First-principles data

| Crystal | Symmetry | Functional | Result |
|---|---|---|---|
| SrPdAuGa2 | I-4m2, #119 | DFT (r2SCAN) | closest Au–Ga contact distance 2.57 Å; closest Pd–Ga contact distance 2.57 Å; closest Sr–Pd contact distance 3.39 Å |
| Au2P7 | C2/m, #12 | DFT (r2SCAN) | NN P–P separation 2.19 Å; closest Au–P contact distance 2.34 Å |
| Ba3Au2Zn2As4 | P-3m1, #164 | r2SCAN+rVV10 | closest Zn–As contact distance 2.54 Å; closest Au–As contact distance 2.57 Å; closest Ba–As contact distance 3.29 Å |
| ScHf2Ru3 | P4/mmm | DFT (r2SCAN) | closest Hf–Ru contact distance 2.75 Å; closest Sc–Ru contact distance 2.81 Å |
| Ca2Ru2C3 | P21/c | DFT (r2SCAN) | closest Ru–C contact distance 1.86 Å; closest Ca–C contact distance 2.57 Å |
| RbLa2Cl6 | C2/c, #15 | r2SCAN+rVV10 | closest La–Cl contact distance 2.83 Å; closest Rb–Cl contact distance 3.17 Å |
| MgZn3Sb3 | R-3, #148 | DFT (r2SCAN) | closest Zn–Sb contact distance 2.70 Å; closest Mg–Sb contact distance 3.00 Å |
| LaYRu4P4 | P4/mmm | DFT (r2SCAN) | closest Ru–P contact distance 2.32 Å; closest Y–P contact distance 3.10 Å; closest La–P contact distance 3.26 Å |
| PbBrCl5 | C2/c, #15 | r2SCAN+rVV10 | closest Br–Cl contact distance 2.39 Å; closest Pb–Cl contact distance 2.40 Å |
| Y2TiAu3Al4 | P-4m2, #115 | DFT (r2SCAN) | closest Au–Al contact distance 2.49 Å; closest Ti–Al contact distance 2.64 Å; closest Y–Al contact distance 3.18 Å |
| AuInTe | P3m1, #156 | r2SCAN+rVV10 | closest Au–In contact distance 2.80 Å; closest Au–Te contact distance 2.87 Å |
| Ba2Fe2O5 | Imma, #74 | r2SCAN+U | closest Fe–O contact distance 1.86 Å; closest Ba–O contact distance 2.64 Å |
| Cs3VO2(SO4)2 | P2/c, #13 | DFT (r2SCAN) | closest S–O contact distance 1.45 Å; closest V–O contact distance 1.61 Å; closest Cs–O contact distance 3.06 Å |
| CsNp2F8 | C2/m, #12 | r2SCAN+U | closest Np–F contact distance 2.33 Å; closest Cs–F contact distance 3.01 Å |
| Co(NH3)6(SeCN)Cl2 | C2/m | r2SCAN+rVV10 | closest N–H contact distance 1.02 Å; closest C–N contact distance 1.17 Å; closest C–Se contact distance 1.80 Å; closest Co–N contact distance 1.94 Å; closest H–Cl contact distance 2.19 Å |
| CeRuH6 | R-3m, #166 | DFT (r2SCAN) | closest Ru–H contact distance 1.67 Å; closest Ce–H contact distance 2.44 Å |
| TiIr4Zn2Ga | P4/mmm, #123 | DFT (r2SCAN) | closest Ir–Ga contact distance 2.61 Å; closest Ir–Zn contact distance 2.61 Å; closest Ti–Ir contact distance 2.63 Å |
| Zr5Bi | P-62m, #189 | DFT (r2SCAN) | NN Zr–Zr separation 3.09 Å; closest Zr–Bi contact distance 3.16 Å |
| CsCdCo2Cl8 | P-1, #2 | r2SCAN+U+rVV10 | closest Co–Cl contact distance 2.21 Å; closest Cd–Cl contact distance 2.61 Å; closest Cs–Cl contact distance 3.60 Å |
| C13H19N3S2 | P-1, #2 | r2SCAN+rVV10 | closest H–N contact distance 1.03 Å; closest C–H contact distance 1.08 Å; closest C–N contact distance 1.30 Å; NN C–C separation 1.37 Å; closest C–S contact distance 1.67 Å |
| MnZnAl2 | I-4m2, #119 | DFT (r2SCAN) | closest Mn–Al contact distance 2.65 Å; closest Zn–Al contact distance 2.65 Å |
| KFeCl4 | Pnna, #52 | r2SCAN+U+rVV10 | closest Fe–Cl contact distance 2.21 Å; closest K–Cl contact distance 3.17 Å |
| Sc6Rh2Al | Immm, #71 | DFT (r2SCAN) | closest Sc–Rh contact distance 2.54 Å; closest Sc–Al contact distance 2.90 Å |
| Li2O2 | P-6m2, #187 | DFT (r2SCAN) | NN O–O separation 1.52 Å; closest Li–O contact distance 1.94 Å |